{"compound": "Hg2ZnTe3", "space_group": "P3m1, no. 156", "system": "(11-20) slab, 6.7 Å thick film", "method": "HSE12s", "electron affinity (EA) [eV]": 3.78}
{"compound": "Ba2Sc2O5", "space_group": "Pbam, no. 55", "system": "Pb_Ba center, site fraction 1/8", "method": "r2SCAN+rVV10", "substitutional energy [eV]": 4.09}